We ran r2SCAN on In2Nb3Cl9 (C2/m, No. 12) and found that its formation energy from the elements is -1.4 eV atom⁻¹.
We ran r2SCAN on NiCuZn2 (Cmmm, No. 65) and found that its formation energy from the elements is -0.2 eV atom⁻¹.
We ran r²SCAN+U on Ba2UVO6 (R-3m, No. 166) and found that its formation energy from the elements is -3.3 eV atom⁻¹.
When Ca2CuO2Cl (R-3m) is calculated with r2SCAN, the formation energy from the elements is -2.4 eV atom⁻¹.
We ran r²SCAN+rVV10 on C10H8N2O5 (Ima2, No. 46) and found that its formation energy from the elements is -0.4 eV atom⁻¹.
When DyPtF7 (P21/c) is calculated with r2SCAN, the formation energy from the elements is -2.9 eV atom⁻¹.
When AmZn3As3 (P63/mmc, No. 194) is calculated with r2SCAN, the formation energy from the elements is -0.6 eV atom⁻¹.
When Ag4Br2ClF2 (C2/m, No. 12) is calculated with r2SCAN, the formation energy from the elements is -0.8 eV atom⁻¹.
We ran r2SCAN on LaCu4P2 (R-3m, No. 166) and found that its formation energy from the elements is -0.6 eV atom⁻¹.
We ran r2SCAN on TaPd9Sn2 (P4/mmm) and found that its formation energy from the elements is -0.5 eV atom⁻¹.
When BaAg9In2 (R-3m, No. 166) is calculated with r2SCAN, the formation energy from the elements is -0.1 eV atom⁻¹.
When La3O3(PO4) (C2/m, No. 12) is calculated with r2SCAN, the formation energy from the elements is -3.5 eV atom⁻¹.
When Ag2SbBS4 (Pmn21, No. 31) is calculated with r2SCAN, the formation energy from the elements is -0.3 eV atom⁻¹.
When spinel copper cobalt sulfide is calculated with r2SCAN, the formation energy from the elements is -0.5 eV atom⁻¹.
We ran r2SCAN on Pr3NdZr4O14 (R-3m) and found that its formation energy from the elements is -3.7 eV atom⁻¹.
When C16H16N6O8 (C2, No. 5) is calculated with r²SCAN+rVV10, the formation energy from the elements is -0.2 eV atom⁻¹.